Simulation summary

compound; symmetry; system; method; remark; result
fluorinated bixbyite In2O3(111), with 3.4 bridging F per nm²; -; "surface F atom (bonded to 2 In; 0.3 Å below the surface's top heavy atom; one of 3 alike)"; r2SCAN ΔSCF on r2SCAN+rVV10 geometries; its lab check passed, but had no case like this; EB(F 1s) (E_vac = 0, calibrated to one experimental line) 690.41 eV
sixth intermediate in the aqueous cleavage of the Ge-O bond of GeCl3-OGeH3 (a cluster model of GeO2) by H2O2 (keeping its O-O bond); -; "3 further explicit waters, etchant at 1 mol/L, associative path; at this point: adduct"; ωB97M-V/SMD//B3LYP-D4; -; "Wiberg bond index of the Ge–O bond to the leaving group 0.41; intrinsic atomic orbital partial charge on the central germanium atom 1.26 e; IAO charge q(O) of the leaving atom -0.77 e"
metathesis reaction Al(CH3)2Cl + Si2H6 → AlH(CH3)2 + SiH3SiH2Cl in the gas phase; -; -; ωB97X-D3(BJ); -; "S(products) − S(reactants) at 298 K and 1 bar 15.5 J/(mol K); zero-point vibrational energy contribution to the heat of reaction -2.6 kJ/mol"
amorphous InGaZnO_x (In/Ga/Zn molar ratio 5/1/6); -; "O atom (neighbours Ga at 1.81 Å (which has 3 O), Zn at 2.01 Å (5 O), Zn at 2.03 Å (4 O), Zn at 2.42 Å (5 O); 2.6 Å from the defect) at an O vacancy (charge +1; the missing O was bonded to 2 In and 1 Ga; nearest metals Ga at 1.6 Å, In at 2.0 Å, Zn at 3.2 Å, Zn at 3.3 Å and In at 3.3 Å)"; LAK on r2SCAN geometries; "not checked against measurements; a learned potential made the glass; this form is never the stable one in HSE06"; "¹⁷O isotropic hyperfine coupling constant -22.7 MHz; principal ¹⁷O hyperfine coupling constant of smallest magnitude -11.0 MHz; ¹⁷O HFC tensor principal value of intermediate magnitude -11.5 MHz; ¹⁷O HFC tensor principal value of greatest magnitude -45.7 MHz"
B-tantalum(V) oxide; -; In incorporated on the Ta sublattice; DD-RSH-CAM; a further charge may be stable; "highest stable charge q 0.00 e; minimum stable charge q_min -2 e"
a shorted capacitor of polar (Pca21) Hf0.5Zr0.5O2 (001) between W(110) electrodes; -; 8 cation planes thick, ordered alloy, bcc W strained to fit the film, abrupt single-domain model, polarization counted from cubic fluorite, with 1/6 O removed for each outermost cation at its top interface, polarized away from the top interface; RPBE on r2SCAN+rVV10 geometries; not checked against measurements; top-interface CBO shift from the stoichiometric-interface value -0.05 eV
niobium metal; Im-3m; Cu–vacancy pair, in the lowest form on its migration path; RPBE; the same calculation in PBEsol missed its lab check; defect relaxation volume -13.5 Å3
an adatom of P on free-standing monolayer 2H-MoS2; -; -; r2SCAN+rVV10; "the same atoms are lower as another defect; not checked against measurements"; binding energy of the free neutral atom to the sheet (positive if bound) 0.78 eV
bare TiSi2(001) in the C54 phase; -; inhibitor layer of trimethoxy(propyl)silane (bound by Si(nPr)(OMe)3 → SiC5H13O2* + CH3O*), 1.57 nm² cell; optB88-vdW//r2SCAN+rVV10; "r2SCAN+rVV10 missed its lab check on layers' densities and losses; sensitive to the site; the slab has a lower form"; number of molecules per unit area at saturation (until sites run out or further molecules gain over 0.5 eV less than the first) 1.3 molecules per nm²
wurtzite beryllia; P63mc; Li incorporated on the Be sublattice, charge -1, no free-carrier scattering, 1e20 defects/cm³, averaged over directions; r2SCAN + T-matrix and Boltzmann transport; this method missed its lab check on dopants that give free carriers; phonon thermal conductivity at 300 K with the defect's mass mismatch but unchanged force constants 350 W/m-K
mono-H-terminated Si(100)-(2×1) (one H bonded to each dimer atom); -; etch step (*Si)2(*SiH)SiF + HF(g) + H2O(g) → (*Si)(*SiH)SiF2 + *SiH + H2O(g) (HF breaking the Si-Si back bond, with H2O as the proton's relay), 1.18 nm² cell; RPBE//r2SCAN+rVV10; "r2SCAN+rVV10 missed its lab check on barriers; a higher saddle may lie on the way; the saddle covers only a later part of the step; the saddle covers only part of the step"; energy barrier of the back reaction from the adsorbed products 1.53 eV
amorphous InGaZnO_x (In/Ga/Zn molar ratio 3/2/1); -; "In atom (neighbours O at 2.12, 2.15, 2.21 and 2.28 Å; H at 1.73 Å; nearest metal In at 3.28 Å; 1.73 Å from the defect) at interstitial H (charge -1; as H on metal; nearest metals In at 1.7 Å, Zn at 2.8 Å, In at 3.1 Å, Ga at 3.2 Å and Ga at 3.2 Å)"; r2SCAN ΔSCF; "not checked against measurements; a learned potential made the glass; usually not the lowest form at this charge; without the cell's charged background, about 0.2 eV higher per unit of positive charge"; ΔEB(In 3d) with respect to the pristine-film In average -0.44 eV
monoclinic hafnium dioxide; -; complex of a H interstitial defect and a H interstitial defect, net spin 1 μB at charge -1 and 0 μB at charge -2, in a metastable form at charge -2; DD-r2SCAN; "one charge is never the lowest (negative U); the pair isn't bound at some charges; one vibration describes it poorly; the host also self-traps holes; such barriers missed their lab check, and real ones can be far lower"; "classical activation energy for hole capture at charge -2, from the CC diagram 1.33 eV; non-radiative hole-capture barrier by Marcus theory, starting from charge state -2 0.34 eV"
single Ge-for-Al substitution 4.2 Å under the mixed Al–Ru termination of RuAl(110); -; -; rev-vdW-DF2; -; "Ge height above the topmost atoms of the clean surface -4.22 angstrom; off-site displacement of Ge 0.00 angstrom; r(Ge–nearest Ru) 2.55 angstrom; r(Ge–nearest Al) 3.02 angstrom; Bader charge of the germanium atom 0.27 e; maximum host-atom displacement 0.05 angstrom"
0.25 ML O(fcc)/Ir(111)-(2×2); -; O atom (bonded to Mo) of intact adsorbed MoO2Cl2, coverage 0.98 per nm²; PBEsol ΔSCF on r2SCAN+rVV10 geometries; "its lab check passed, but had no case like this; a bond of the surface opens"; O 1s binding energy (referenced to the Fermi level, calibrated to one measured line) 529.85 eV
charge-compensated La/Gd co-doped polar orthorhombic Hf0.5Zr0.5O2 (Pca2_1) with La on 3.12% and Gd on 3.12% of cation sites and vacancies on 1.56% of O sites; -; stress-free, one quasi-random Hf15Zr15LaGdO63 cell, single domain, axis 1 the long one and 3 along the polarization as counted from fluorite; LDA; not checked against measurements; "elastic tensor component C11 391 GPa; elastic tensor component C22 373 GPa; elastic tensor component C33 365 GPa; elastic tensor component C23 125 GPa; elastic tensor component C13 128 GPa; elastic tensor component C12 159 GPa"